## a-InGaZnO4 at a low density of 5.24 g/cm³, O atom (neighbours Ga at 1.91 Å (which has 4 O), Zn at 2.08 Å (5 O), In at 2.16 Å (6 O), In at 2.16 Å (5 O)), defect-free, melt-quenched sample 6
r2SCAN ΔSCF results
remark: not checked against measurements; a learned potential made the glass
O 1s XPS binding energy shift vs. the mean over O atoms in the defect-free film: 0.07 eV

## α-cristobalite SiO2(101) with 4.9 single silanols per nm², O atom (in Cl4HMoO; bonded to H and Mo; donating an H bond to O) of the adsorbed product of the step O-H* + MoOCl4 → O-MoCl4(OH)*, coverage 0.61 per nm²
HSE06 ΔSCF on r2SCAN+rVV10 geometries results
remark: not checked against measurements; the product may have lower forms
O 1s binding energy minus that of O bonded to Mo in gaseous MoOCl4: -1.42 eV